Calculated properties

[mBEEF] rhombohedral BaFe2B2O7 (space group R32), S_O defect (2-fold site), site fraction 1/28 (remark: not the ground state; doubtful: it includes the strain energy of another functional's geometry): ΔE_sub = 2.23 eV
[DFT (PBEsol)] Sr2InNbO6 (space group P21/c), Ge substituting for Nb, 1 in 4: ΔE_sub = 6.07 eV
[TM] tetragonal Ti3Ta2NbRu6 (space group P4mm), W_Ta defect (site 2 of 2), site fraction 1/4 (remark: doubtful: it includes the strain energy of another functional's geometry): ΔE_sub = 1.33 eV
[r2SCAN meta-GGA] tetragonal Au5Ag (space group P4/mmm), Cu_Ag defect, site fraction 1/4: ΔE_sub = 0.26 eV
[DFT-LDA] orthorhombic CoNi5Ge2 (space group Pbam), Zn_Ge defect, site fraction 1/8 (remark: doubtful: it includes the strain energy of another functional's geometry): ΔE_sub = 0.74 eV
[vdW-DF2] orthorhombic In2GaBAs4 (space group Pmm2), C_As defect (next to 2 B), site fraction 1/16 (remark: doubtful: it includes the strain energy of another functional's geometry): ΔE_sub = 0.58 eV
[r2SCAN+D3(BJ)-ATM] rhombohedral Cd4Hg2SSe5 (space group R3), Al_Hg defect (site 1 of 2), site fraction 1/4: ΔE_sub = -0.87 eV
[DFT (PBEsol)] trigonal Sc6IrTe2 (space group P31m), Co_Ir defect, site fraction 1/6: ΔE_sub = 1.37 eV